Calculated properties

Compound; Space group; System; Functional; Remark; Density of electronic states g(E) within roughly 0.4 eV on either side of the Fermi level [states/eV per atom]
rhombohedral Al3Cu3Pt; #160; -; HSE06; -; 0.270
monoclinic Ge4SiSn5; #8; substitutional Sb on the Sn site (site 5 of 5), Sb doping level: 4%; HSE06; -; 0.127
hexagonal Au2MgY; #194; substitutional Pb on the Mg site, sublattice concentration 1/8; r2SCAN+SOC; -; 0.475
hexagonal In2Pt3; #194; substitutional Sb on the In site (site 3 of 3), sublattice concentration 1/16; r2SCAN+rVV10; -; 0.236
tetragonal FeGa3Sc4; #123; -; r2SCAN+rVV10; -; 0.365
monoclinic MoSe16Ti11; #6; -; HSE06; -; 0.384
Zr3GeN; Cmcm; Sc substituting for Zr (14-fold site), 1 in 18; AM05; -; 0.498
cubic CoMgRhSi; #216; -; LDA; -; 0.463
monoclinic C6Hf2W3Zr; #12; neutral W vacancy defect (site 2 of 2), periodic cell with 24 atoms; PBEsol; -; 0.266
monoclinic Bi2Pd6Sn; #8; substitutional Sb on the Sn site, sublattice concentration 1/4; PBEsol; -; 0.400
cubic Al2CuIr; #225; -; r2SCAN; -; 0.359
triclinic C4HfW3; #2; substitutional Zr on the W site (site 2 of 2), sublattice concentration 1/12; HSE06; doubtful: the cells may differ in a second way, such as a distortion that only some of them made, so their differences needn't come from the stated change; 0.219
rhombohedral As4La8PSe3; #166; substitutional Sr on the La site (next to 3 As and 3 Se), sublattice concentration 1/16; mBEEF; -; 0.346
V13W3; Amm2; -; r2SCAN+SOC; -; 1.363
tetragonal AsCu4Ge3La2; #99; substitutional Si on the Ge site (site 1 of 3), sublattice concentration 1/9; SG4; -; 0.259
rhombohedral Br6RbW; #166; -; LDA; doubtful: a missing or small moment may come from starting with too little spin, or none; 0.843